{"formula": "Ti3Co5Al4", "sg": "Pmm2", "xc": "DFT (r2SCAN)", "density of states within about 0.4 eV of the Fermi energy [states/eV per atom]": 0.565, "spin polarisation in the vicinity of the Fermi level [%]": -1.90, "maximum site-projected spin moment [μ_B]": 1.162}
{"formula": "NbCo2", "sg": "P63/mmc", "case": "-4.5% isotropic strain within the (10-10) plane", "xc": "hybrid DFT (HSE06)", "remark": "doubtful: the cell isn't fully relaxed", "density of states within about 0.4 eV of the Fermi energy [states/eV per atom]": 0.527, "spin polarisation in the vicinity of the Fermi level [%]": -8.96, "maximum site-projected spin moment [μ_B]": 2.109, "strain energy [meV atom⁻¹]": 10.67, "⟨σ∥⟩ (tension positive) [GPa]": -6.619}
{"formula": "Fe5CoGa2", "sg": "Pbam", "case": "-1.5% uniaxial strain along [100]", "xc": "GAM", "density of states within about 0.4 eV of the Fermi energy [states/eV per atom]": 0.671, "spin polarisation in the vicinity of the Fermi level [%]": -53.54, "maximum site-projected spin moment [μ_B]": 2.633}
{"formula": "Au7AgPdSn3", "sg": "Imm2", "xc": "hybrid DFT (HSE06)", "density of states within about 0.4 eV of the Fermi energy [states/eV per atom]": 0.228}
{"formula": "Sn13C", "sg": "I-4m2", "case": "at 2 GPa", "xc": "DFT-PBEsol", "density of states within about 0.4 eV of the Fermi energy [states/eV per atom]": 0.208}
{"formula": "BaAg2", "sg": "Imma", "case": "at the lattice parameters of BaZn2", "xc": "rVV10", "density of states within about 0.4 eV of the Fermi energy [states/eV per atom]": 0.455}
{"formula": "HfB12", "sg": "Fm-3m", "xc": "DFT-PBEsol", "density of states within about 0.4 eV of the Fermi energy [states/eV per atom]": 0.098}
{"formula": "LaOsAl4", "sg": "Pmma", "case": "(010) plane strained biaxially by +2.4%, remaining dimensions unchanged", "xc": "DFT (r2SCAN)", "density of states within about 0.4 eV of the Fermi energy [states/eV per atom]": 0.389, "⟨σ∥⟩ (tension positive) [GPa]": 4.253}
{"formula": "CoZr4N5", "sg": "I4/m", "case": "spins ferromagnetic", "xc": "DFT-PBEsol", "density of states within about 0.4 eV of the Fermi energy [states/eV per atom]": 0.327, "spin polarisation in the vicinity of the Fermi level [%]": -18.99, "maximum site-projected spin moment [μ_B]": 2.071}
{"formula": "TiCoPtAl", "sg": "P4222", "xc": "PBEsol+SOC", "density of states within about 0.4 eV of the Fermi energy [states/eV per atom]": 0.919}
{"formula": "PdNi7Si8", "sg": "Cm", "case": "+1% isotropic strain within the (010) plane", "xc": "DFT-PBEsol", "density of states within about 0.4 eV of the Fermi energy [states/eV per atom]": 0.292, "strain energy [meV atom⁻¹]": 1.267, "⟨σ∥⟩ (tension positive) [GPa]": 1.248}
{"formula": "Cu9Ni2Au", "sg": "P4/mmm", "xc": "DFT (r2SCAN)", "density of states within about 0.4 eV of the Fermi energy [states/eV per atom]": 0.482}
{"formula": "MoIr3", "sg": "Cmcm", "case": "on the lattice of MnIr3", "xc": "HISS", "density of states within about 0.4 eV of the Fermi energy [states/eV per atom]": 0.400}
{"formula": "MoCo", "sg": "Pmma", "xc": "hybrid DFT (HSE06)", "density of states within about 0.4 eV of the Fermi energy [states/eV per atom]": 0.661}
{"formula": "Hf3Ta4TiSi4", "sg": "Amm2", "case": "-2% isotropic strain within the (001) plane", "xc": "hybrid DFT (HSE06)", "density of states within about 0.4 eV of the Fermi energy [states/eV per atom]": 0.416, "strain energy [meV atom⁻¹]": 16.95, "⟨σ∥⟩ (tension positive) [GPa]": -8.389}
{"formula": "TaNb10", "sg": "C2/m", "xc": "mTASK", "density of states within about 0.4 eV of the Fermi energy [states/eV per atom]": 1.281}
{"formula": "CsNpCuS3", "sg": "Cmcm", "case": "uniaxially strained by +3% along [010]", "xc": "DFT-PBEsol", "density of states within about 0.4 eV of the Fermi energy [states/eV per atom]": 0.996, "spin polarisation in the vicinity of the Fermi level [%]": 99.99, "maximum site-projected spin moment [μ_B]": 2.922, "strain energy [meV atom⁻¹]": 2.749, "uniaxial stress σ (positive in tension) [GPa]": 1.203}
{"formula": "CrRhNi2", "sg": "F222", "case": "+2.4% isotropic strain within the (001) plane", "xc": "DFT (LDA)", "density of states within about 0.4 eV of the Fermi energy [states/eV per atom]": 1.393, "maximum site-projected spin moment [μ_B]": 1.170}
{"formula": "La3V2N6", "sg": "I4/mmm", "xc": "SOGGA", "density of states within about 0.4 eV of the Fermi energy [states/eV per atom]": 0.240}
{"formula": "BaNi4O7", "sg": "P63/m", "xc": "r²SCAN+rVV10", "density of states within about 0.4 eV of the Fermi energy [states/eV per atom]": 0.302, "spin polarisation in the vicinity of the Fermi level [%]": -97.87, "maximum site-projected spin moment [μ_B]": 1.655}
{"formula": "Sc8In2AlGa", "sg": "Imm2", "xc": "r²SCAN+SOC", "density of states within about 0.4 eV of the Fermi energy [states/eV per atom]": 1.069}
{"formula": "Ru3Rh2Co7", "sg": "P3m1", "xc": "BEEF-vdW", "density of states within about 0.4 eV of the Fermi energy [states/eV per atom]": 1.182, "spin polarisation in the vicinity of the Fermi level [%]": -19.25, "maximum site-projected spin moment [μ_B]": 1.785}
{"formula": "Co3PdPt2", "sg": "Amm2", "case": "nonmagnetic calculation", "xc": "hybrid DFT (HSE06)", "density of states within about 0.4 eV of the Fermi energy [states/eV per atom]": 0.777}
{"formula": "Cu2C3S3", "sg": "P-1", "case": "under an applied pressure of 9 GPa", "xc": "hybrid DFT (HSE06)", "density of states within about 0.4 eV of the Fermi energy [states/eV per atom]": 0.167}
{"formula": "TiMo3Se2Te6", "sg": "P3m1", "xc": "rev-vdW-DF2", "density of states within about 0.4 eV of the Fermi energy [states/eV per atom]": 0.338}
{"formula": "Ba2SrCu3As3", "sg": "R32", "case": "uniaxially strained by +1% along [11-20]", "xc": "DFT (r2SCAN)", "density of states within about 0.4 eV of the Fermi energy [states/eV per atom]": 0.212, "strain energy [meV atom⁻¹]": 0.798, "uniaxial stress σ (positive in tension) [GPa]": 1.106}
{"formula": "CoCd2", "sg": "Fddd", "xc": "BEEF-vdW", "density of states within about 0.4 eV of the Fermi energy [states/eV per atom]": 0.705, "spin polarisation in the vicinity of the Fermi level [%]": -42.48, "maximum site-projected spin moment [μ_B]": 1.259}
{"formula": "Ni5Si", "sg": "Pmmn", "case": "no spin", "xc": "hybrid DFT (HSE06)", "density of states within about 0.4 eV of the Fermi energy [states/eV per atom]": 0.670}
{"formula": "Mn3NbZn8", "sg": "P3m1", "case": "under an applied pressure of 10 GPa", "xc": "DFT (r2SCAN)", "density of states within about 0.4 eV of the Fermi energy [states/eV per atom]": 0.416, "spin polarisation in the vicinity of the Fermi level [%]": -39.69, "maximum site-projected spin moment [μ_B]": 3.718}
{"formula": "Ga2AlN2P", "sg": "P63mc", "case": "uniaxially strained by -4.5% along [1-100]", "xc": "rev-vdW-DF2", "density of states within about 0.4 eV of the Fermi energy [states/eV per atom]": 0.072, "strain energy [meV atom⁻¹]": 14.77, "uniaxial stress σ (positive in tension) [GPa]": -7.841}
{"formula": "Cr4AgZnTe8", "sg": "F-43m", "xc": "DFT-PBEsol", "density of states within about 0.4 eV of the Fermi energy [states/eV per atom]": 0.293, "spin polarisation in the vicinity of the Fermi level [%]": 43.68, "Hill-averaged shear modulus GH [GPa]": 18.19, "modulus of elasticity (Hill average) [GPa]": 49.66, "C11 [GPa]": 84.81, "C12 [GPa]": 49.73}
{"formula": "Li2ReS3", "sg": "R-3c", "xc": "DFT-PBEsol", "density of states within about 0.4 eV of the Fermi energy [states/eV per atom]": 0.466}